First-principles data

crystal & case & theory & remark & common logarithm of the fraction of sites occupied by the intact molecule at equilibrium at 400 °C, disregarding reactions \\
\hline
amorphous SiO$_{2}$ surface with an OH density of 4.1 nm⁻² & MoF6 adsorbed on a full inhibitor layer of butylphosphonic acid (bound by BuPO3H2 + OH* → PC4H10O3* + H2O; 3.4 per nm²), less one molecule per cell,, 1.45 nm² cell, gas at 10 Pa & transition-state theory on optB88-vdW//r2SCAN+rVV10 & not checked against measurements; one patch of a glass that a learned potential made; the slab has a lower form; with estimated vibrations & -6.1 \\